{"formula": "TeAsCl", "case": "freestanding sheet", "xc": "HSE06", "remark": "doubtful", "electron affinity [eV]": 3.31}
{"formula": "TaRh", "sg": "Pmma", "case": "Zr substituting for Ta (site 1 of 2), 1 in 12", "xc": "PBEsol", "density of states within about 0.4 eV of the Fermi level [states/eV per atom]": 0.839}
{"formula": "(101)-oriented W4VSi3 surface", "sg": "I4/mcm", "case": "10.7 Å thin film", "xc": "PET-OMat-S (machine-learned potential)", "surface energy [J/m²]": 2.30}
{"formula": "Ga2Au2HfBa", "sg": "P-6m2", "xc": "vdW-DF3-opt1", "remark": "doubtful: it includes the strain energy of another functional's geometry", "energy of formation [eV per atom]": -0.62}
{"formula": "ordered YCu2Al0.5Ga1.5", "sg": "Amm2", "xc": "PBEsol", "density [g/cm³]": 6.657, "mean distance to the nearest neighbour [Å]": 2.541, "lattice constant a [Å]": 5.739, "lattice constant b [Å]": 5.975, "lattice constant c [Å]": 9.721, "mean distance from Ga to its 5 nearest neighbours [Å]": 2.419}
{"formula": "Nb4Ta2C3", "sg": "Cm", "case": "W-for-Nb substitution (W_Nb) (site 4 of 4), 1 out of 12", "xc": "r2SCAN", "substitution energy [eV]": 0.70}
{"formula": "SrNiCuSi", "sg": "P-6m2", "case": "neutral O interstitial, 32-atom cell, from the pure elements", "xc": "LDA", "remark": "doubtful: it includes the strain energy of another functional's geometry", "defect formation energy [eV]": -4.68}
{"formula": "(100)-oriented RuMnScSi2 surface", "sg": "I-4m2", "case": "7.7 Å thin film", "xc": "HSE06", "calculated band gap [eV]": 0.00}
{"formula": "ordered AlAs0.25Sb0.75", "sg": "I-42m", "xc": "DD-r²SCANH", "calculated widest gap near the Fermi level [eV]": 1.825, "calculated gap between filled and empty levels [eV]": 1.825}
{"formula": "TiPt4Se8Te2", "sg": "P3m1", "case": "neutral Se-on-Pt antisite (site 3 of 4), 45-atom cell", "xc": "r2SCAN", "density of states within about 0.4 eV of the Fermi level [states/eV per atom]": 0.317, "spin polarisation near the Fermi level [%]": 6.69, "net spin moment of the cell [μB]": 0.241, "largest spin moment on one atom [μB]": 0.091}
{"formula": "ordered In0.75Al0.25As", "sg": "P3m1", "case": "neutral As-on-Al antisite (As_Al), cell size N_atoms = 32", "xc": "PBEsol", "calculated gap between filled and empty levels [eV]": 0.000}
{"formula": "ZrSeTe", "case": "neutral Te-on-Se antisite (Te_Se) in a sheet, cell size N_atoms = 48", "xc": "PBEsol", "work function [eV]": 4.96}